Calculations on tetrakis(dimethylamido)hafnium adsorbed on a full inhibitor layer of butanethiol (bound by BuSH + OH* → C4H9S* + H2O; 3.8 per nm²) on model Ru native oxide: disordered RuO2 overlayer on Ru(0001), 3.8 OH per nm² (1.57 nm² cell) with r2SCAN+rVV10 (remark: its electronic state is in doubt; one patch of a glass that a learned potential made) yield a closest H···S contact, H of the molecule to S of an inhibitor of 2.68 Å, a h(Hf) of the precursor above the uppermost heavy atom of the unperturbed layer of -1.1 Å and a sum of the Bader net atomic charges over the adsorbed molecule of 0.03 e. Calculations on (cyclopentadienyl)tris(dimethylamido)hafnium adsorbed on a full inhibitor layer of benzenethiol (bound by PhSH → C6H5S* + ½ H2; 2.0 per nm²) on clean tungsten (110) surface (1.48 nm² cell) with r2SCAN+rVV10 yield a closest H···S contact, H of the molecule to S of an inhibitor of 2.86 Å, a h(Hf) of the precursor above the uppermost heavy atom of the unperturbed layer of 4.1 Å and a sum of the Bader net atomic charges over the adsorbed molecule of -0.01 e.